compound & space group & functional & result \\
\hline
CsGeTeS₂ & P1 & r2SCAN & unit cell dimension a 7.218 Å; b lattice parameter 7.497 Å; unit cell dimension c 7.607 Å; calculated density 3.655 g/cm3; mean distance to the closest neighbouring atom 2.521 Å; average Te nearest-neighbor distance 2.555 Å \\
Sc7InN8 & Cmmm & r2SCAN & unit cell dimension a 6.387 Å; b lattice parameter 9.045 Å; unit cell dimension c 6.389 Å; calculated density 4.873 g/cm3; mean distance to the closest neighbouring atom 2.229 Å \\